Within transition-state theory on optB88-vdW//r2SCAN+rVV10 (no better than guessing on published processes), the initial uptake of HfCl4 after the inhibitor butyltrihydroxysilane (100 Pa; a full layer wherever it stays) on pristine W(110) compared with an amorphous Si₃N₄ surface carrying 4.3 NH₂ and 4.3 NH groups per nm² (gas-phase precursor at a pressure of 10 Pa) (remark: r2SCAN+rVV10 missed its lab check on sticking probabilities; first steps on ideal surfaces, not a film's selectivity; one patch of a glass that a learned potential made; the limits are for a further step that takes 1 s or no time; the slab has a lower form; this approach missed its lab check on selectivity; uptake on Si3N4 is rough; uptake on W(110) is rough) is found to have a lower limit of log10 of the uptake-rate ratio W(110)/Si₃N₄ at 150 °C of -41.1, a lower limit of log10 of the uptake-rate ratio W(110)/Si₃N₄ at 250 °C of -33.7, a lower limit of log10 of the uptake-rate ratio W(110)/Si₃N₄ at 350 °C of -28.2, an upper bound for the uptake rate on W(110) relative to that on Si₃N₄, as log10, at 150 °C of -20.7, an upper bound for the uptake rate on W(110) relative to that on Si₃N₄, as log10, at 250 °C of -17.2 and an upper bound for the uptake rate on W(110) relative to that on Si₃N₄, as log10, at 350 °C of -14.4.